RhPt<sub>2</sub>Zn (space group P4/mmm) was studied in optB88-vdW, where its cell volume per atom equals 14.8 Å3/atom. HgGeS (space group P3m1) (-1.2% biaxial strain in the (0001) plane) was studied in optB86b-vdW, where its computed band gap E<sub>g</sub> equals 0.52 eV. Ti<sub>6</sub>HfNb<sub>2</sub>In<sub>3</sub> (space group Cmmm) ((001) plane strained biaxially by +1.2%) was studied in PBEsol, where its DOS near E<sub>F</sub> (about ±0.4 eV) equals 1.210 states/eV per atom, its strain energy E<sub>s</sub> equals 2.347 meV atom⁻¹ and its average in-plane stress (tensile positive) equals 1.777 GPa. BaCaAg<sub>2</sub>P<sub>2</sub> (space group P-3m1) was studied in r2SCAN+D3(BJ), where its computed lowest direct bandgap equals 0.717 eV. Within PBEsol, Mg<sub>3</sub>Se<sub>2</sub>Te (space group Imm2) is found to have a lowest optical phonon frequency at Γ (imaginary shown as negative) of 55.59 cm^-1, a ⟨ε<sub>∞</sub>⟩ of 5.120 and an orientationally averaged refractive index in the long-wavelength limit of 2.263. Ta<sub>2</sub>VN<sub>3</sub> (space group Ima2) was studied in revTPSS (remark: doubtful: it includes the strain energy of another functional's geometry), where its ΔH<sub>f</sub> equals -1.10 eV/atom. Within PBEsol, MgZnSe<sub>2</sub> (space group I-42d) is found to have a longitudinal sound velocity v<sub>l</sub> (polycrystalline) of 4.412 km s⁻¹, a transverse acoustic velocity v<sub>T</sub> in polycrystalline form of 2.176 km s⁻¹ and a Debye temperature derived from elastic moduli of 251.3 K. PtB<sub>2</sub>O<sub>4</sub> (space group C2/c) was studied in SevenNet-l3i5 (machine-learned potential), where its cell volume per atom equals 9.2 Å3/atom. In<sub>4</sub>AlGaP<sub>2</sub>As<sub>4</sub> (space group Cm) ((001) plane strained biaxially by +0.75%) was studied in HSE06, where its cell volume per atom equals 25.9 Å3/atom. Ti2PtSi2 (space group P4/mbm) was studied in PET-OMat-S (machine-learned potential), where its ΔH<sub>f</sub> equals -0.90 eV/atom. IrSi (space group P4/nmm) was studied in LDA (remark: doubtful), where its average electron speed at the Fermi level equals 4.518 10⁵ m/s. Within r2SCAN, Pd3InSnSe2 (space group R-3m) is found to have a cell volume per atom of 20.0 Å3/atom. TiTaNbRh (space group F-43m) (at the lattice parameters of TiTaMoRh) was studied in HSE06 (remark: doubtful), where its average electron speed at the Fermi level equals 3.416 10⁵ m/s. Rb<sub>3</sub>Al<sub>2</sub>GaBi<sub>3</sub>H<sub>3</sub> (space group R3) (+3% [1-100] uniaxial strain, lateral dimensions fixed) was studied in r2SCAN, where its strain energy E<sub>s</sub> equals 4.750 meV atom⁻¹ and its uniaxial stress σ (positive in tension) equals 1.749 GPa. BaSrCd<sub>4</sub>N<sub>4</sub> (space group C2/m) was studied in PET-OMAD-S (machine-learned potential), where its cell volume per atom equals 16.9 Å3/atom. Within r2SCAN+SOC, MoAlB MAB phase (space group Cmcm) is found to have a DOS near E<sub>F</sub> (about ±0.2 eV) of 0.214 states/eV per atom.